Computed values

At the r2SCAN with HSE06 band edges level, Mg incorporated on the Cu sublattice in CuO8W2Y [P-1, #2] (Δμ at the growth limit of lowest defect ΔH_f) (remark: further charges may be stable) shows a formation energy (E_F = E_g/2) of 1.03 eV.